DFT results

According to optB88-vdW//rev-vdW-DF2, the reaction Ti(N(CH3)2)2(NH)Cl2* + H* → Ti(N(CH3)2)2(NH)Cl* + HCl* on N/Ti-terminated TiN(100) (remark: the same calculation in rev-vdW-DF2 missed its lab check; the path's real top is probably higher; only an estimate, as no saddle converged; a reactant or product has no intact minimum) has an activation energy relative to the separately adsorbed reactants of 2.17 eV.
According to hybrid DFT (HSE06), a Ca atom occupying a Hf lattice site neighboring a Si atom occupying a Hf lattice site (Ca_Hf–Si_Hf) in baddeleyite-type HfO2 (ground-state configuration in each charge state) (remark: not checked against measurements) has a relaxation volume (charge state -2, electron reservoir at the VBM) of 8.7 Å3, a relaxation volume for q = -2, EF at the CBM of 8.6 Å3, a strain derivative of the defect formation energy, dE_f/dε, for biaxial tension in the (001) plane, q = -2, EF at the VBM of -137 meV/% and a first derivative of the defect formation energy with respect to tensile strain, [100] uniaxial stress, q = -2, Fermi level pinned at the top of the valence band of -184 meV/%.
At the PBEsol on HSE06 geometries level, a Zn atom occupying a Ti lattice site (Zn_Ti) in rutile TiO2 [P4_2/mnm, tetragonal] (charge -1, spin 1/2, about Cs symmetry, nucleus: Zn with 6 O at 2.05 to 2.11 Å, part of the defect, 2.11 Å from the atom with the most spin) (remark: this charge is never the stable one) shows a ⁶⁷Zn electric quadrupole coupling e²qQ/h of 4.77 MHz and a Voronoi atomic spin population ρ of 0.001 electrons.
At the LAK on r²SCAN geometries level, an In atom (bonded to 4 O and 1 H; to 4 O without the defect; 1.85 Å from the defect) at an O vacancy with one H 2.4 Å away (charge -1; as H on metal; the missing O was bonded to 2 Ga and 1 Zn; the metals nearest to the vacant site are Zn at 1.4 Å, Ga at 1.4 Å, Ga at 2.0 Å, Zn at 3.4 Å and Zn at 3.7 Å) in a-InGaZnO4 cooled at a rate of 3 × 10¹² K/s (remark: such values missed their lab check, which had only other elements; a learned potential made the glass; it may ionize in a larger cell; metals trap two of the electrons, and in HSE06 such forms are almost never as stable as charge +1) shows a ¹¹⁵In NMR quadrupolar coupling parameter C_Q of 302 MHz.
At the rev-vdW-DF2//r²SCAN+rVV10 level, the etch step (*Ge)2(*GeH)Ge(SH) + HCl(g) → (*Ge)2(*GeH)GeCl + H2S(g) (HCl replacing SH) on Ge(100)-(2×1) fully covered by SH–Ge–Ge–H dimers, all oriented the same way within the row (Ge centre, initial d(Ge–S) = 2.27 Å, d(Ge–Ge) = 2.45, 2.46, 2.51 Å, breaking the bond initially 2.27 Å long, 1.28 nm² cell) (remark: not checked against measurements) shows an adsorption energy E_ads before reaction (negative = exothermic) of -0.37 eV, an E(separated products) − E(separated reactants) of -0.16 eV, a ΔE (separated reactants → adsorbed products) of -0.37 eV and an E_des of the gaseous product of 0.21 eV.
At the HSE06 on r²SCAN geometries level, an O atom (bonded to 1 Ga and 2 Zn; 2.98 Å from the defect) at an O vacancy with one H 2.2 Å away (charge -1; as H on metal; the missing O was bonded to 1 Ga and 3 Zn; the metals nearest to the vacant site are Zn at 1.5 Å, Zn at 1.9 Å, Zn at 2.1 Å, Ga at 2.3 Å and Ga at 3.4 Å) in a-GaZnO (Ga:Zn = 1:1) (remark: such values missed their lab check; a learned potential made the glass; the structure isn't a minimum in HSE06; metals trap two of the electrons) shows a C_Q (e²qQ/h) of ¹⁷O of 4.85 MHz.
According to r²SCAN ΔSCF on r²SCAN+rVV10 geometries, a C atom (bonded to 2 H, N and C; one of 2 alike) of intact adsorbed SiH3(NEt2) on pristine NiSi(010) in the Pnma setting with b as the smallest lattice parameter (0.89 nm⁻² coverage) (remark: its lab check passed, but had no case like this; the thin slab distorts; the surface is metastable, as it has a lower form) has a C 1s binding energy (referenced to the Fermi level, calibrated to one measured line) of 285.96 eV.
According to LC-ωPBE-D3(BJ)/SMD//B3LYP-D4, the silicon nitride wet-etch step in which aqueous F⁻ with NH4⁺ breaks the Si-N bond of the model cluster Si(NH2)2(OH)-N(SiH3)2 (associative route in 1 M pre-associated etchant with 3 extra explicit solvent waters) (remark: this method missed its lab check; probably overstates the barrier, as another protonated group would leave first; ωB97M-V's Si-N barriers are far below those from measured etch rates) has an activation free energy at 25 °C (largest rise from the reactants or any earlier minimum) of 69.9 kJ/mol and a log10 of the per-bond transition state theory rate in s⁻¹ at 25 °C with 1 M preformed etchant complex of 0.5.
At the r²SCAN+rVV10 level, nitrogen-doped ZrO2, monoclinic P21/c polymorph, 3.12% anion-site substitution, 1.56% of O sites vacant as compensation (epitaxially matched to polar-phase (001) at +2% in-plane biaxial strain, oriented to minimize its own energy, Zr32O61N2 cell) (remark: not checked against measurements) shows a total energy relative to the ferroelectric orthorhombic (Pca2_1) film of -72.5 meV per formula unit.
According to r²SCAN+rVV10//rev-vdW-DF2, the reaction Ru(acac)2(CO)2* → Ru(acac)(CO)2* + acac* on Ru(0001) precovered with 13.2 Al per nm² (1.59 nm² cell, acac: acetylacetonate) (remark: the same calculation in rev-vdW-DF2 missed its lab check on clean surfaces' barriers; the surface itself rearranges; the search may have missed a lower arrangement of the layer) has an intrinsic activation energy of the surface step, from the adsorbed reactant of 1.13 eV and an apparent activation energy relative to the gas-phase reactant of -3.05 eV.
At the TASK on r²SCAN geometries level, GaSb (F-43m) with Cd on 3.12% of the Ga sites (5.5×10²⁰ cm⁻³) (periodic array of neutral dopants, at the undoped r2SCAN+rVV10 lattice, no spin-orbit coupling) (remark: not checked against measurements) shows a conduction band energy at the L point with respect to the CBM in the pristine host of 0.225 eV, a Δ(EL − Ec) of the L conduction valley on doping of -0.014 eV, an energy of the Δ valley (0.81 of the way from Γ to X) above the conduction band minimum in the undoped host of 0.684 eV and a doping-induced shift of the conduction band valley at 0.81 of the way from Γ to X relative to the band edge of -0.022 eV.
According to r²SCAN+rVV10, the reaction CCl4(g) → CCl3* + Cl* (dissociative adsorption; CCl3 goes to the As atom and Cl to the Ga atom) at the two atoms of one dimer (bare Ga and bare As) on clean GaAs(001)-c(4×4)α (the dimer is the middle one of its block, 1.28 nm² cell) (remark: not checked against measurements) has an E_ads before reaction (negative = bound) of -0.62 eV and a product energy referenced to the separated reactants of -1.90 eV.
According to ωB97M(2) with measured sublimation enthalpies and rev-vdW-DF2's formation energy of the solid, the reaction Ti(N(CH3)2)3Cp(g) + 2 SiH3CH3(g) → TiSi2(s) + 3 CH3NCH2(g) + 7/3 CH3CCH(g) + 16/3 H2(g) (remark: the same calculation in ωB97M-V missed its lab check) has an enthalpy of reaction at 298 K of 7.73 eV.
At the PBE0-D3(BJ)//ωB97X-D3(BJ) level, the gas-phase dissociation CoCl2(thf) → CoCl2 + THF (thf: tetrahydrofuran) (remark: not checked against measurements) shows a dissociation energy at 0 K of 0.99 eV.
According to rev-vdW-DF2//r²SCAN+rVV10, the etch step (*N)(*O)2Si(NH2) + HF(g) + H2O(g) → (*N)(*O)SiF(NH2) + *OH + H2O(g) (HF breaking the Si-O back bond, with H2O as the proton's relay) on amorphous Si2N2O with 1.7 NH2, 3.4 OH and 3.4 NH per nm² (at the Si that starts bonded to O at 1.63, O at 1.64, N at 1.71 and N at 1.72 Å, whose 1.63 Å bond breaks, 1.18 nm² cell) (remark: r2SCAN+rVV10 missed its lab check on barriers; a higher saddle may lie on the way; a lower path may exist; its edge-sharing tetrahedra may be unusually reactive; one patch of a glass that a learned potential made; one site of one small amorphous model; the surface is metastable, as it has a lower form) has an E_act (adsorbed reactants → TS) of 1.03 eV, an ETS (relative to separated reactants) of -0.58 eV and a ΔE‡_rev (adsorbed products → TS) of 0.56 eV.
According to ωB97M-V/SMD//B3LYP-D4, the aqueous cleavage of the Al-N bond of AlF2(H2O)-NHAl(OH)2(H2O) (a cluster model of AlN) by HF2⁻ (3 further explicit waters, etchant at 1 mol/L, a path on which the metal first binds the new group) (remark: this method missed its lab check; the metal has fewer neighbors than in many solids, so may react far more easily than its film; the metal may hold too few waters; ωB97M-V's barriers on metals are below measured ones; forms with a further bridge, which can be much lower, were left out) has an activation free energy at 25 °C (largest rise from the reactants or any earlier minimum) of 35.4 kJ/mol and a log₁₀(k_TST/s⁻¹) per bond (25 °C, [etchant] = 1 M) of 6.6.